We ran r2SCAN on AuAg5Te3 in C2/c and found that its volume is 24.3 Å³ per atom.
When PmBaLiSe3 in P2_1/m is calculated with r2SCAN+rVV10 (remark: 4f levels left out), the E above hull is 6 meV per atom and the calculated density is 5.10 g/cm³.